DFT results

compound; symmetry; system; functional; remark; result
Au1 Cu1 In1; Imma, no. 74; -; PET-MAD-S 1.6 (machine-learned potential); -; bulk modulus B 88 GPa
Cr1 Ta1 Te4; P2/m, no. 10; spins alternating (100) planes; rev-vdW-DF2; -; volume per atom 27 Å^3/atom
Ge1 Mg3 O4; Cm, no. 8; -; DFT-LDA; -; computed bandgap energy 1.9 eV
O3-type NaCrS₂; -; -1% biaxial strain in the (0001) plane; GGA-PBEsol; without LO-TO splitting; top zone-centre optical mode 326 1/cm
TiPtSi; F-43m; -2.4% biaxial strain in the (001) plane; revPBE; -; volume per atom 17 Å^3/atom
Hf1 O4 Si1; I4₁/amd, no. 141; +2.25% shear strain between [100] and [001]; r²SCAN; -; "energy relative to the unstrained structure 1.981 meV atom⁻¹; shear stress 2.616 GPa"
In1 Mn3 N1; Pm3̄m, no. 221; -; HSE; -; max. atomic spin moment ms 3.291 μ_B
Cd1 O1; -; ultrathin sheet; MACE-MPA-0 (machine-learned potential); -; in-plane ⟨Y2D⟩ 92.66 N/m